Simulation summary

Fe6Co3Pt4Ni3 (Cmmm), Ir substituting for Co (next to 8 Fe and 4 Pt), 1 in 6 by HSE06 → DOS within ~0.4 eV of E_F 0.244 states/eV per atom, electron spin polarization in an energy window around E_F -29.35 %, net spin magnetization integrated over the cell 58.91 Bohr magnetons, max. atomic spin moment m_s 3.526 Bohr magnetons
In4AlP4Sb (Imm2), neutral Al interstitial, 30-atom cell, from the pure elements by HSE06 (remark: doubtful: it includes the strain energy of another functional's geometry) → E_form 3.02 eV
Mg2CoBr6 (P-31m, #162), sheet, 1 layer thick by HSE06 → net spin moment 0.33 Bohr magnetons per atom
ScNi2Zn10 (P-1) by HSE03 → DOS within ~0.4 eV of E_F 0.354 states/eV per atom
HfMo2Ti2S5Se5 (Cm, #8) by PBEsol+DMFT → long-time d-shell moment in the paramagnet (maximum over sites) 0.723 Bohr magnetons, maximum short-time (τ = 0) d-shell moment 1.936 Bohr magnetons, quasi-particle mass in units of the bare band mass 1.421
Sr2ScPd7P3 (I-4m2), Ba substituting for Sr, 1 in 4 by HSE12s → DOS within ~0.4 eV of E_F 0.342 states/eV per atom
Sc4HfRu (P4/mmm, #123) by PBEsol → elastic modulus C33 96.22 GPa, elastic modulus C44 41.12 GPa, ν_H 0.290, polycrystalline longitudinal sound velocity 4.575 km/s, S-wave velocity of the polycrystalline material 2.487 km/s, Debye temperature from elastic constants 299.3 K
Mg3Rh3In (R-3m, #166), copper incorporated on the rhodium sublattice, 1 of 12 replaced by PBEsol → DOS within ~0.4 eV of E_F 0.298 states/eV per atom
Zr4C3P (R-3m, #166), neutral zirconium vacancy defect (3-fold site), periodic cell with 32 atoms by r2SCAN → maximum host-atom displacement Δr_max 0.135 Å
NbW2Mo8 (C2/m, #12) by WC → calculated E_g 0.00 eV
Y2VAsO8 (I-4m2, #119), (100) surface, slab thickness = 10.6 Å by HSE06 → calculated E_g 4.85 eV
TaWMo2C4 (P3m1), (11-20) surface, 7.3 Å film by PBEsol → DOS within ~0.2 eV of E_F 0.563 states/eV per atom